crystal  case  theory  remark  mean absolute ⁷¹Ga quadrupolar coupling constant C_Q over 12 sites where that atom is Ga [MHz]  smallest absolute ⁷¹Ga NQCC (C_Q) across 12 sites where that atom is Ga [MHz]  maximum absolute ⁷¹Ga quadrupolar coupling constant C_Q among 12 sites where that atom is Ga [MHz]  SD (1σ) of absolute ⁷¹Ga C_Q values (12 Ga sites) [MHz]  ⁷¹Ga mean absolute C_Q over 5 sites bonded to 3 O and 1 H [MHz]  ⁷¹Ga mean absolute C_Q over 6 sites bonded to 4 O and 1 H [MHz]
amorphous In-Ga-Zn oxide (In:Ga:Zn = 1:3:2)  nearest metal to an H on metal at interstitial H (charge -1)  HSE06 on r²SCAN geometries  such values missed their lab check; a learned potential made the glass; some sites include a lasting rearrangement of the glass; most sites probably have a lower form  20.6  7.2  41.3  8.2  21.1  21.0